Task: estimate the r2SCAN+rVV10 result for a surface Zr atom (bonded to 6 O, and to C of the adsorbate; 0.8 Å below the adsorbate-free surface's top heavy atom) beside intact adsorbed InMe3 on clean (-111)-oriented monoclinic ZrO2 surface (coverage 0.75 per nm²).
Answer: smallest bond length d(Zr–O) 2.05 Å, length of the longest zirconium–oxygen bond 2.28 Å and d(Zr–C_ads) 2.76 Å